r²SCAN predicts that Zn-doped Σ7 (321)[-111] symmetric tilt grain boundary in bcc Mo (one solute atom per 0.93 nm²) (remark: this method missed its lab check) has an energy change on moving the solute from a substitutional site in bulk Mo to the most stable segregation site of -0.70 eV.